First-principles data

[GGA-PBEsol] tetragonal YLu2Cu3 (P4/mmm), on the lattice of YLu2Au3: mean density of states in a window of roughly ±0.2 eV centred on EF = 0.539 states/eV per atom